bilayer α-In2Se3 with AbBcA BaCcB stacking (tetrahedral sides facing away from each other), vertical pressure Pz = 1 GPa, site labels in bottom-up order, uppercase anions by HSE06 on r2SCAN+rVV10 geometries (remark: not checked against measurements; a layer's own planes slip at some shifts, so it may keep its form only by symmetry) -> interlayer electrostatic potential difference (top minus bottom, averaged over each layer's atoms) 19.7 mV